DFT results

## SnCu$_2$Ca$_2$(010) surface [C2/c], 5.6 Å thick film
HISS results
theoretical E$_{gap}$: 0.00 eV

## W$_3$S$_4$Te$_2$ [Cm], 2D sheet, thickness of 2 layers
r2SCAN results
remark: doubtful
CBM depth below vacuum: 3.17 eV

## Ga$_3$Se$_4$ [P$\bar{4}$3m], C$_{\mathrm{i}}^{0}$ defect, supercell size: 28 atoms
PBEsol results
electronic DOS in a window of about ±0.4 eV centered on the Fermi energy: 0.258 states/eV per atom

## AlGa$_3$Ca(100) surface [I4mm], 8.6 Å thick film
r2SCAN results
surface energy γ: 0.76 J/m²